Computed values

At the r2SCAN on r2SCAN+rVV10 geometries level, a Cl atom (in CCl2; bonded to C, and to Cu of the surface; one of 2 alike) of reacted CCl4 (split into CCl2 (on Cu) and 2 × Cl (on Cu)) on Cu(111) (clean surface) (adsorbed at a surface density of 1.14 × 10¹⁴ per cm²) (remark: other products may be lower) shows a ground-state QTAIM charge of Cl of -0.20 e, a net Bader charge of the core-ionized chlorine atom, core-hole charge included of 0.11 e and a ΔN_Bader of the adsorbate (core-hole state minus ground state, overestimates charge transfer) of 0.84.
At the r2SCAN on r2SCAN+rVV10 geometries level, a Cl atom (bonded to 3 Ru of the surface; one of 2 alike) of reacted GaCl3 (split into ClGa (on Ru) and 2 × Cl (on Ru)) on Ru(0001)-(2×2) with 0.25 ML of O in hcp sites (adsorbed at a surface density of 0.99 × 10¹⁴ per cm²) (remark: other products may be lower) shows a ground-state QTAIM charge of Cl of -0.42 e, a net Bader charge of the core-ionized chlorine atom, core-hole charge included of 0.01 e and a ΔN_Bader of the adsorbate (core-hole state minus ground state, overestimates charge transfer) of 0.64.
At the r2SCAN on r2SCAN+rVV10 geometries level, a Cl atom (in Cl3OW; bonded to W) of reacted WOCl4 (split into Cl3OW (on Ir) and Cl (on Ir)) on Ir(111) (clean surface) (adsorbed at a surface density of 0.98 × 10¹⁴ per cm²) (remark: other products may be lower; a charge-transfer final state, so the main line may lie higher) shows a net Bader charge of the core-ionized chlorine atom, core-hole charge included of 0.04 e and a ΔN_Bader of the adsorbate (core-hole state minus ground state, overestimates charge transfer) of 0.82.
According to r2SCAN on r2SCAN+rVV10 geometries, a Cl atom (bonded to Hf; one of 2 alike) of intact adsorbed HfCl4 on surface-hydroxylated m-ZrO2(-111) (4.5 OH_br/nm²) (adsorbed at a surface density of 0.75 × 10¹⁴ per cm²) (remark: a bond of the surface opens) has a ground-state QTAIM charge of Cl of -0.65 e, a net Bader charge of the core-ionized chlorine atom, core-hole charge included of 0.09 e, a ΔN_Bader of the adsorbate (core-hole state minus ground state, overestimates charge transfer) of 0.20 and an initial-state Cl 2p3/2 CLS range over like atoms (max − min) of 0.29 eV.